First-principles data

compound & symmetry & system & theory & remark & result \\
\hline
gaseous GeBr2 & - & name: dibromogermylene & r2SCAN-D4//ωB97X-D3(BJ) & not checked against measurements & ionization energy (adiabatic) 9.50 eV; VEA 1.43 eV; adiabatic electron affinity 1.69 eV; anion VDE 1.85 eV \\
a free-standing (011) film of 12 cation layers cut from polar orthorhombic (Pca21) ZrO2 & - & polar axis c, with 1 × (OH⁻ added on the positive face and H⁺ added on the negative face) per 38 Å² cell & LDA on r2SCAN+rVV10 geometries & not checked against measurements & specific surface energy (mean of both faces, relative to the crystal and free H2O at 0 K) 1.21 J/m²; excess energy over the bulk monoclinic (P21/c) polymorph and free H$_2$O molecules at 0 K 278.9 meV per cation; energy of the parent bulk crystal relative to the bulk monoclinic (P21/c) phase 40.1 meV per cation \\
La3Nb2N6 & I4/mmm & r2SCAN structure & LAK + Boltzmann transport with a constant mean free path & the same calculation in r2SCAN missed its lab check; so anisotropic that a polycrystal's value can lie far from the mean; numerically unsure, as it hardly conducts in one direction & ordinary low-field Hall coefficient R$_H$ for B ∥ a at 295 K (negative for electrons) -18.8 ×10⁻¹⁰ m³/C; initial slope dρ_H/dB of the ordinary Hall resistivity at 295 K for B ∥ c (negative if electron-like) -10.5 ×10⁻¹⁰ m³/C; directional mean of the ordinary Hall coefficient for ω$_{cτ}$ ≪ 1 at 295 K (R$_H$ < 0 for electrons) -16.0 ×10⁻¹⁰ m³/C \\
aqueous cleavage of the Si-P bond of SiH2(OH)-PH2 (a cluster model of phosphorus-doped silicon) by OH⁻ & - & extra explicit waters: 3, etchant: 1 M, mechanism: associative & B3LYP-D4/C-PCM & this method missed its lab check & increase in Gibbs energy at 25 °C across the pair of points setting the barrier in ωB97M-V 60.8 kJ/mol \\
sinoite (Si$_2$N$_2$O) & - & defect pair of O on the N site and H in an interstitial position (O$_{N}$–H$_{i}$), charge 0, C1 symmetry, local vibrational mode: the 2nd highest of 2, a bend or wag of H across its bond to Si, in a phonon gap & HSE06 at r2SCAN's lattice & its lab check passed, but had no case like this & wave number within the harmonic approximation 843 cm^-1 \\
wurtzite Ga$_{0.75}$Sc$_{0.25}$N containing 2.08 at.% boron relative to total cations & - & 0 GPa, one Ga$_{35}$Sc$_{12}$BN$_{48}$ quasirandom supercell, spatially uniform +P to −P switching through P6_3/mmc & DFT (LDA) & - & spontaneous polarisation along c, taken as half the switched charge 123.6 μC cm⁻² \\
pristine TiN(100) & - & MoCl5 adsorbed on a full inhibitor layer of HCOOH (bound by HCOOH → CHO2* + ½ H2; 5.6 per nm²), supercell area of 1.78 nm² & transition-state theory on optB88-vdW//r2SCAN+rVV10 & not checked against measurements; each molecule is taken to wait as the bound ion; the adsorbed precursor is ionized, so this holds only at about one per cell; with estimated vibrations & Arrhenius desorption activation energy of the intact molecule at 400 °C 1.20 eV; log10 of the molecular desorption rate constant in s⁻¹ at 250 °C 5.2; log10 of the molecular desorption rate constant in s⁻¹ at 400 °C 7.9; log10 of the molecular desorption rate constant in s⁻¹ at 550 °C 9.5 \\
α-cristobalite SiO2(101) with 4.9 F per nm² & - & recoil ejection of SiF from the surface, kick along the outward normal to the group SiF as a whole, which has 3 Si-O bonds to the surface and whose Si lies 1.45 Å below the highest atom, 1.63 nm² cell at 0 K, one trajectory after a recoil of 24.24 eV & r2SCAN molecular dynamics & - & Δz of SiF at 61 fs 3.54 Å; Δz of SiF at 74.42 fs 4.02 Å; Δz of SiF at 89.19 fs 4.52 Å \\